DFT results

Formula & System & Method & Remark & Energy change on adsorption of the intact reactant (negative if bound) [eV] \\
\hline
Si(100)-(2×1):F with one F per dimer atom & etch step (*Si)SiF3 + HCl(g) → *SiH + SiClF3(g) (HCl breaking the last Si-Si back bond; once the site has reacted with 2 F2), 1.18 nm² cell & r2SCAN+rVV10 & not checked against measurements & -0.16 \\